Formula & Symmetry & Functional & V/N [A^3/atom] \\
\hline
Al2Ga2Sb3Bi & No. 25 & PBE+D3(BJ) & 29.8 \\